Simulation summary

Calculations on yttrium platinum silicide (Y2Pt5Si2) (space group P4/mmm, No. 123) with HSE06 (remark: without LO-TO splitting) yield a highest Γ-point phonon frequency of 445 1/cm.
With HSE06, we obtain for CdCa2SeO6 (space group Fm-3m, No. 225) a ΔH_f of -1.7 eV/atom.